Calculated properties

[r2SCAN+U and HSE06] rhombohedral MgMnGa2O6 (R3): strongest IR peak position = 516 cm-1, intensity of the strongest IR band = 3369 km/mol, sum of IR intensities = 7813 km/mol, frequency of the highest polar LO mode = 740 cm-1
[r2SCAN+rVV10 and r2SCAN] triclinic ZnInGaSe3S (P1): strongest IR peak position = 330 cm-1, intensity of the strongest IR band = 281 km/mol, sum of IR intensities = 1545 km/mol, frequency of the highest polar LO mode = 352 cm-1
[r²SCAN] LiLa4CuO8 (Cmmm): strongest IR peak position = 284 cm-1, intensity of the strongest IR band = 2302 km/mol, sum of IR intensities = 11296 km/mol, frequency of the highest polar LO mode = 733 cm-1
[r²SCAN] Tm2S3 (Ia-3): strongest IR peak position = 204 cm-1, intensity of the strongest IR band = 694 km/mol, sum of IR intensities = 2178 km/mol, frequency of the highest polar LO mode = 340 cm-1
[r2SCAN+U and HSE06] Mg3Ni3PtO8 (R-3m): strongest IR peak position = 405 cm-1, intensity of the strongest IR band = 3206 km/mol, sum of IR intensities = 7582 km/mol, frequency of the highest polar LO mode = 668 cm-1
[r2SCAN+rVV10 and r2SCAN] Ca4MgTe5 (R-3m): strongest IR peak position = 166 cm-1, intensity of the strongest IR band = 1222 km/mol, sum of IR intensities = 3112 km/mol, frequency of the highest polar LO mode = 246 cm-1
[r²SCAN] BaMo2O4(PO4)2 (P21/c): strongest IR peak position = 951 cm-1, intensity of the strongest IR band = 2540 km/mol, sum of IR intensities = 16518 km/mol, frequency of the highest polar LO mode = 1137 cm-1
[r²SCAN] monoclinic Mg2HfO4 (C2/m): strongest IR peak position = 338 cm-1, intensity of the strongest IR band = 1251 km/mol, sum of IR intensities = 5221 km/mol, frequency of the highest polar LO mode = 744 cm-1
[r2SCAN+U and HSE06] kukharenkoite Ba2Ce(CO3)3F: strongest IR peak position = 1427 cm-1, intensity of the strongest IR band = 3418 km/mol, sum of IR intensities = 11589 km/mol, frequency of the highest polar LO mode = 1558 cm-1
[r2SCAN+rVV10 and r2SCAN] cubic Y2ZnSe4 (Fd-3m): strongest IR peak position = 155 cm-1, intensity of the strongest IR band = 909 km/mol, sum of IR intensities = 2219 km/mol, frequency of the highest polar LO mode = 252 cm-1
[r2SCAN+rVV10 and r2SCAN] monoclinic CaBi4S7 (Cm): strongest IR peak position = 84 cm-1, intensity of the strongest IR band = 1875 km/mol, sum of IR intensities = 9614 km/mol, frequency of the highest polar LO mode = 312 cm-1
[r2SCAN and HSE06] orthorhombic SrCaMnS3 (Cmcm): strongest IR peak position = 231 cm-1, intensity of the strongest IR band = 515 km/mol, sum of IR intensities = 1929 km/mol, frequency of the highest polar LO mode = 349 cm-1